{"compound": "NbTaHf4Se6Te6", "space_group": "P1", "method": "rev-vdW-DF2", "remark": "doubtful: it includes the strain energy of another functional's geometry", "E_form [eV atom⁻¹]": -0.93}
{"compound": "(110)-oriented PdRuAs surface", "space_group": "F-43m", "system": "6.1 Å film", "method": "GAM", "remark": "doubtful: it includes the strain energy of another functional's geometry", "surface energy γ [J m⁻²]": 0.96}
{"compound": "W2NbTiN4", "space_group": "Amm2", "system": "neutral nitrogen self-interstitial, 24-atom cell, from the pure elements", "method": "HSE", "remark": "doubtful: it includes the strain energy of another functional's geometry", "formation energy E_f [eV]": 3.96}
{"compound": "(110)-oriented PtCo4 surface", "space_group": "I4/m", "system": "4.0 Å film", "method": "GGA-PBEsol", "electron work function [eV]": 4.30}